DFT results

According to RPBE//rev-vdW-DF2, the reaction HI* → H* + I* on Mo(110) precovered with 1.7 PhEt per nm² (1.75 nm² cell, PhEt: ethylbenzene) (remark: the search may have missed a lower arrangement of the layer; any barrier to entering the layer is left out; the saddle is mainly another motion than the bond's breaking) has an energy of the activated complex relative to the reactant in the gas phase of 0.02 eV.